| crystal | symmetry | method | result |
|---|---|---|---|
| Y2Zn | Pnma | r2SCAN | mean Bader charge (Y) 1.24 e; mean Bader charge (Zn) -2.47 e |
| C6H8CdClO3P | C2/c | r2SCAN+rVV10 | mean Bader charge (Cd) 1.37 e; mean Bader charge (H) 0.13 e; mean Bader charge (C) -0.15 e; mean Bader charge (P) 3.45 e; mean Bader charge (O) -1.42 e; mean Bader charge (Cl) -0.67 e |